Computed values

compound  symmetry  functional  remark  direct optical absorption onset E_onset at 1 μm⁻¹ [eV]  calculated onset energy in excess of the band gap Eg [eV]  direct optical absorption onset E_onset at 10 μm⁻¹ [eV]  direct-transition absorption coefficient α(589 nm) [per μm]  ideal PCE at 0.5 μm absorber thickness (direct transitions only) [%]
RbKAgBr₃  P2₁/m, monoclinic  r2SCAN+rVV10 shifted to the HSE06 gap  -  3.81  0.03  4.12  0.00  0.2
potassium hexafluoroosmate(V)  R-3, rhombohedral  r2SCAN shifted to the HSE06 gap  -  3.82  0.00  3.85  0.00  0.2
K3Ho2TmSe6  C2/m  r2SCAN+rVV10 shifted to the HSE06 gap  4f levels left out  3.62  0.88  3.71  0.00  0.6
CuAuF₄  P-1, triclinic  r2SCAN shifted to the HSE06 gap  -  2.87  0.21  2.94  0.00  5.6